Calculated properties

reaction 2 MoCl4(g) + 8/3 (CH3)2NNH2(g) → Mo2N(s) + 8/3 CH3NCH2(g) + 5/6 N2(g) + 8 HCl(g)
functional: RPBE//rev-vdW-DF2
remark: this method missed its lab check, putting depositions too far uphill
electronic contribution to the reaction energy: 1.51 eV
Gibbs free energy of reaction at 200 °C and 1 bar partial pressure of each gas: -3.90 eV
Gibbs free energy of reaction at 300 °C and 1 bar partial pressure of each gas: -4.81 eV
Gibbs free energy of reaction at 400 °C and 1 bar partial pressure of each gas: -5.73 eV

O vacancy with added F near the interface of monoclinic HfO2(001) on amorphous SiO2, 0.5 Å into the monoclinic HfO2 from interface 2
functional: HSE
remark: one site in one model; this method missed its lab check
isotropic HFCC (29Si) of the atom with the largest spin population, charge state 0: -1311.7 MHz

unsupported 6-cation-layer (010) slab cleaved from ferroelectric o-ZrO2 (Pca21), polar axis c, with 1 × (O replaced by 2 F) on each face per 27 Å² cell
functional: HSE06 on r²SCAN+rVV10 geometries
remark: not checked against measurements; the bare film is only metastable
ΔE per O → 2 F exchange vs. the bare slab (HF in, H2O out, negative if favorable): -2.429 eV
IE shift vs. bare film (from bulk Ev, avg. of both faces): 1.29 eV

amorphous Si3N4 bearing fluorine and NH in a rearranged geometry, one impact of a neutral 25 eV He atom, incident along the normal, aimed at a point 0.1 Å from the highest Si atom, on a line that passes 0.69 Å from F 0.6 Å above the top and 0.10 Å from Si 0.8 Å below the top, slab at 0 K, depths below the host's highest atom, negative above it
functional: r²SCAN molecular dynamics
remark: one trajectory, not a mean; a learned potential made the glass
projectile depth at 0.4 fs: -3.37 angstrom
projectile depth at 2.2 fs: -2.72 angstrom
projectile depth at 4.1 fs: -2.07 angstrom
projectile depth at 6.1 fs: -1.43 angstrom
projectile depth at 7.1 fs: -1.19 angstrom
projectile depth at 8.7 fs: -0.91 angstrom

bare (10-10) surface of wurtzite ZnO, reaction AlMe2(OiPr) → AlMe(OiPr)* + Me* (dissociative adsorption), 1.34 nm² cell
functional: r²SCAN+rVV10
Bader charge of the reacting Zn atom at the transition state: 1.14 e
Bader charge of the reacting O atom at the transition state: -1.50 e
Bader charge of the reacting Al atom at the transition state: 2.46 e
Bader charge of the reacting C atom at the transition state: -0.39 e

hydroxylated (101) face of α-cristobalite SiO2 with 4.9 OH nm⁻² present as single silanols, band of the bend of CH bonded to two C and Hf (mixed with the C-C stretch of CH bonded to two C and Hf; the highest in wavenumber of 5 such; 4 modes per cell) at the reacting site after the step O-Hf(C5H5)2Cl* + H2O → O-Hf(C5H5)2(OH)* + HCl (earlier: HfCp2Cl2 binds at O-H and loses Cl as HCl), 1.6 nm² cell
functional: r²SCAN+rVV10
remark: the product may have lower forms
contrib. of named motion to band: 59 %

hydroxylated monoclinic-phase HfO2 (-111) bearing 2.3/nm² terminal OH and 2.3/nm² bridging OH, ordered monolayer of the silanetriol C4H12O3Si (O-H* + R-Si(OH)3 → O-Si(OH)2R* + H2O, R = butyl), 2.29 molecules per nm², 1 per cell
functional: rev-vdW-DF2
remark: the silanes aren't cross-linked; protons moved, so the layer isn't quite the equation's product; includes a rearrangement of the surface
n(gauche) for the tail bonds: 0 per cell
mean number of adsorbate–substrate bonds: 2 per molecule
molecule–substrate bond length d(Si–O): 1.64 angstrom
molecule–substrate bond length d(O–Hf): 2.15 angstrom

rhombohedral lanthanum aluminum oxide, complex of a N-for-O substitution and a N-for-O substitution, charge +3, C1 symmetry, local vibrational mode: the only one, mainly a stretch of N-N
functional: r²SCAN
remark: its lab check passed, but had no case like this
harmonic frequency ω: 1859 cm⁻¹
harmonic frequency with ¹⁵N substituted for ¹⁴N at both N atoms of the defect: 1796 cm⁻¹

rhombohedral dibismuth tritelluride, Li-for-Bi substitution
functional: r²SCAN+rVV10
lithium Bader net charge at a total defect charge of -2: 0.89 e

platinum dialuminide [Fm-3m], fluorite-type structure, in hydrostatic tension
functional: GGA-PBEsol
stress under hydrostatic tension at 0.8% mean linear strain: 3.16 GPa
stress under hydrostatic tension at 2% mean linear strain: 7.22 GPa
stress under hydrostatic tension at 4% mean linear strain: 12.5 GPa
stress under hydrostatic tension at 6% mean linear strain: 16.3 GPa
stress under hydrostatic tension at 8% mean linear strain: 18.9 GPa
stress under hydrostatic tension at 10% mean linear strain: 20.5 GPa

clean Al(111), ordered monolayer of the phosphonic acid C6H6F9O3P (R-PO(OH)2 → RPO3H* + ½ H2, R = 1H,1H,2H,2H-perfluorohexyl), 2.42 molecules per nm², 1 per cell
functional: BEEF-vdW on rev-vdW-DF2 geometries
remark: not checked against measurements; a thicker slab binds a little more weakly
reaction energy per molecule relative to the uncoated surface and gas-phase molecules (negative = favorable): -2.71 eV

Si(100)-2×1 with the dangling bond of every dimer atom saturated by one F, etch step (*Si)2(*SiF)SnF + HF(g) → (*Si)2SnF2 + *SiHF (HF breaking the Sn-Si dimer bond; Sn in place of the reacting Si atom), 1.18 nm² cell
functional: r²SCAN+rVV10
remark: this method missed its lab check on barriers
Ea (from the adsorbed state): 1.45 eV